DFT results

Ca2H3AsO6 [P-62m] / PBEsol (remark: doubtful: the cell is unstable against strain in DFT) / bulk modulus K 65 GPa